Computed values

At the PBEsol level, a neutral Li vacancy (V$_\text{Li}$) (next to 4 Ga and 4 Li) in Li$_2$RhGa (#216) (32-site supercell) shows a near-Fermi-level density of states (DOS, window half-width ≈ 0.4 eV) of 0.334 states/eV per atom.
According to HISS, a neutral Sn vacancy (site 1 of 3) in Sn3Si4C3 (Cm) (30-atom cell) (remark: doubtful: a label or description may not fit the structure that was computed) has a near-Fermi-level density of states (DOS, window half-width ≈ 0.4 eV) of 0.092 states/eV per atom.
At the rVV10 level, a substitutional As impurity at the Se site (As$_\text{Se}$) (site 2 of 3) in TiMo$_3$S$_5$Se$_3$ (#8) (1 in every 6 substituted) shows a near-Fermi-level density of states (DOS, window half-width ≈ 0.4 eV) of 0.554 states/eV per atom.
According to PBEsol, a substitutional P impurity at the Sb site (P$_\text{Sb}$) in cubic Ti$_3$Sb (1 in every 8 substituted) has a near-Fermi-level density of states (DOS, window half-width ≈ 0.4 eV) of 1.387 states/eV per atom.
According to PBEsol, a substitutional Pt impurity at the Pd site (Pt$_\text{Pd}$) (13-fold site) in BaCa$_4$Pd$_5$ (#123) (1 in every 20 substituted) has a near-Fermi-level density of states (DOS, window half-width ≈ 0.4 eV) of 0.368 states/eV per atom.
According to r2SCAN, a neutral Cr-on-Al antisite defect (Cr$_\text{Al}$) in CrPt$_2$Al (#123) (32-site supercell) (remark: doubtful: the run may have ended in a false, metastable or unconverged electronic or spin state) has a near-Fermi-level density of states (DOS, window half-width ≈ 0.4 eV) of 0.549 states/eV per atom, a spin polarization near the Fermi level of 49.29 % and a net spin magnetization integrated over the cell of 34.2 μ_B.
At the r2SCAN level, a substitutional Li impurity at the Au site (Li$_\text{Au}$) in Y$_5$Au$_2$Sb (#140) (1 in every 8 substituted) shows a near-Fermi-level density of states (DOS, window half-width ≈ 0.4 eV) of 0.795 states/eV per atom.
According to revTPSS, a neutral Mo vacancy (V$_\text{Mo}$) in W$_3$MoC$_4$ (#187) (32-site supercell) has a near-Fermi-level density of states (DOS, window half-width ≈ 0.4 eV) of 0.228 states/eV per atom.